First-principles data

Au₂TlRbSe₂ in Amm2 / r2SCAN+rVV10 / band centre from the valence band top (filled shells, Au 5d): -3.53 eV / electrons per atom (filled shells, Se 4p): 4.7 / band centre from the valence band top (filled shells, Se 4p): -2.51 eV